Compound; Space group; Theory; Electronic density of states near the Fermi level (within about 0.2 eV) [states/eV per atom]; Mean Fermi speed [10⁵ m/s]; Spin polarization ratio near the Fermi energy [%]; Maximum local spin moment [μB]
PtNi₂; #164; WC; 1.566; 2.809; -73.01; 0.736